mBEEF predicts that the point defect Coᵢ[0] in half-Heusler NbCoGe (supercell of 48 atoms) (remark: doubtful: the moment doesn't fit the electron count, so bands are partly filled on this k-mesh) has a net spin moment of the cell of 2.557 μB and a largest spin moment on one atom of 1.587 μB. r2SCAN+rVV10 predicts that the point defect Au_Nb in A15 Nb₃Ge (1/24 substitution) has a density of states within about 0.4 eV of the Fermi level of 0.814 states/eV per atom. r²SCAN gives the point defect Cd_Ag in NiAgCu₂In₂ in P3m1 (1/6 substitution) a density of states within about 0.4 eV of the Fermi level of 0.322 states/eV per atom. HISS predicts that AgC₂N₂H₄S in P1̄ has a calculated widest gap near the Fermi level of 4.734 eV and a calculated gap between filled and empty levels of 4.734 eV. r²SCAN predicts that the point defect Sn_Nb in Na₂TlNbO₄ in I4̄2m (1/4 substitution) has a net spin moment of the cell of 1 μB and a largest spin moment on one atom of 0.135 μB. PET-MAD-S 1.6 (machine-learned potential) predicts that the point defect Sb_P (next to 1 B) in Al₂BP₂As in P3m1 (1/18 substitution) has a substitution energy of 2.21 eV. HSE06+D3(BJ) predicts that a nanosheet of HfZr₂Se₂Te₄ in Cm (1-layer) has an electron affinity of 4.78 eV. r²SCAN predicts that Ti₃V₃Pb₂O in P1 has an energy of formation of -0.58 eV per atom. GGA-PBEsol predicts that the point defect Sb_Ta in L12 TaCo₃ in Pm3̄m (25% Sb-doped) has a density of states within about 0.4 eV of the Fermi level of 1.179 states/eV per atom. GGA-PBEsol gives La substituting for Ca in Ca2YCu4Ge4 in C2/m (1 in 6) a density of states within about 0.4 eV of the Fermi level of 0.401 states/eV per atom. PBE0-1/3 gives the point defect W_Ti in GdFeO3-type YTiO₃ (1/8 substitution) (remark: doubtful: differences from other cells or methods may come from unequal k-meshes, smearings or other settings) a largest spin moment on one atom of 1.629 μB. r²SCAN predicts that the point defect Ti_Mo in MoNi₅ in F4̄3m (1/4 substitution) has a density of states within about 0.4 eV of the Fermi level of 0.895 states/eV per atom. r2SCAN+SOC predicts that a (110) slab of In₃Te in P4/mmm (5.6 Å thick layer) has a surface energy of 0.28 J/m². r²SCAN predicts that a thin (110)-oriented layer of Al₂Se₃ (slab thickness of about 7 Å) has an electron affinity of 3.59 eV. HISS predicts that a (110) slab of VRh in P4/mmm (15.3 Å thick layer) has a calculated band gap of 0.00 eV. PET-OMat-S (machine-learned potential) predicts that the point defect V_Hg[0] in ordered Mg₀.₅Hg₀.₅I in P6₃/mmc (pure-element reservoirs, 32-atom supercell) has a defect formation energy of -0.05 eV. r²SCAN gives the point defect V_La[0] (next to 2 Ge and 4 Se) in La₅GeSe₄ in I4/m (supercell of 30 atoms) a density of states within about 0.4 eV of the Fermi level of 0.418 states/eV per atom. GGA-PBEsol predicts that Ga substituting for Cu in CoPtPdCu in P4mm (1 in 8) has a density of states within about 0.4 eV of the Fermi level of 0.852 states/eV per atom, a spin polarisation near the Fermi level of -52.57 %, a net spin moment of the cell of 20.07 μB and a largest spin moment on one atom of 2.006 μB. OFR2 gives the point defect Ge_Si[0] (next to 4 Si) in ordered Sn₀.₁₂₅Ge₀.₂₅Si₀.₆₂₅ in P4̄2m (pure-element reservoirs, 32-atom supercell) (remark: doubtful: it includes the strain energy of another functional's geometry) a defect formation energy of -0.01 eV. GGA-PBEsol predicts that a (100) slab of ordered CdS₀.₆Se₀.₂Te₀.₂ in Imm2 (6.4 Å thick layer) has a calculated smallest direct gap of 1.159 eV. MACE-MPA-0 (machine-learned potential) gives PtNi₁₂Sb₃ in P4/mmm a shear modulus (Hill average) of 70.57 GPa, a Young's modulus (Hill average) of 186.4 GPa, an elastic constant C11 of 250.9 GPa, an elastic constant C12 of 132.8 GPa, an elastic constant C13 of 138.3 GPa and an elastic constant C33 of 242.5 GPa. LDA gives Te substituting for As (7-fold site) in CaAs2 in Pnma (1 in 16) (remark: doubtful: it includes the strain energy of another functional's geometry) a substitution energy of 0.34 eV. GGA-PBEsol predicts that the point defect Ni_Au (next to 4 Au and 8 Pd) in TiPd₄Au₃ in C2/m (1/12 substitution) has a substitution energy of 0.56 eV. GGA-PBEsol gives the point defect V_Zn[0] in CaLa₂Zn in P4mm (supercell of 32 atoms) a density of states within about 0.4 eV of the Fermi level of 1.173 states/eV per atom. r²SCAN gives a (112̄0) slab of Ti₄CP₂N in P3̄m1 (6.3 Å thick layer) a surface energy of 2.21 J/m². r²SCAN predicts that Mn substituting for Co in TaCoCuAl in F-43m (1 in 8) (remark: doubtful) has a lattice constant a of 5.977 Å, a mean distance from the doped site to its 8 nearest neighbours of 2.594 Å and a change in volume per atom of 0.945 %. HSE predicts that the point defect Hf_U in UReB₃ in P6₃/mmc (1/6 substitution) has a density of states within about 0.4 eV of the Fermi level of 0.248 states/eV per atom. r²SCAN predicts that the point defect V_O[0] (next to 1 Os) in double perovskite Ca₂OsInO₆ (pure-element reservoirs, 40-atom supercell) (remark: not the ground state) has a defect formation energy of 4.72 eV. GGA-PBEsol predicts that a (100) slab of VHfTaO₆ in P4₂nm (7.1 Å thick layer) has a work function of 4.69 eV. r²SCAN predicts that ordered Ga₀.₂₅Al₀.₇₅As₀.₇₅Sb₀.₂₅ in P3m1 has a lattice constant a of 4.089 Å and a lattice constant c of 13.50 Å. r²SCAN predicts that the point defect Ni_Fe[0] in FePt₃Ni₂ in Cmmm (pure-element reservoirs, 36-atom supercell) has a defect formation energy of 0.38 eV. PBEsol+D3(BJ) predicts that the point defect K_Cs in CsMg₂Zn₂As₃ in P4̄m2 (1/4 substitution) has a calculated widest gap near the Fermi level of 1.000 eV and a calculated gap between filled and empty levels of 1.000 eV.